Computed values

* HCOOH* → HCOO* + H* on Mo(110) precovered with 6.2 O/nm², surface cell area 1.12 nm²: rev-vdW-DF2 (remark: this method missed its lab check on clean surfaces' barriers; the barrier may be too high, as the path starts above the reactants' lowest state; any barrier to entering the layer is left out) TS energy vs. gas-phase reactant -0.67 eV
* reaction Ru(PhEt)(chd)* → Ru(cyclo[C(CH2CH2)CHCHCHCHCH])(chd)* + H* on Ru(10-15), PhEt: ethylbenzene, chd: 1,3-cyclohexadiene: rev-vdW-DF2 (remark: this method missed its lab check) TS energy vs. gas-phase reactant -5.03 eV